{"formula": "InAlN₂(110) surface", "sg": "I-42d, #122", "case": "8.3 Å film", "xc": "PET-MAD-S 1.6 (machine-learned potential)", "surface energy [J/m²]": 1.94}
{"formula": "C54 TiGe2", "sg": "Fddd", "case": "(001) surface, 6.6 Å film", "xc": "DFT-PBE", "surface energy [J/m²]": 1.53}